According to mBEEF, Mg$_2$Hg$_2$SeS$_3$ (Pm) has an energy of mixing from MgHgSe2 and MgHgS2 in the Pmn21 structure of 16.68 meV/atom.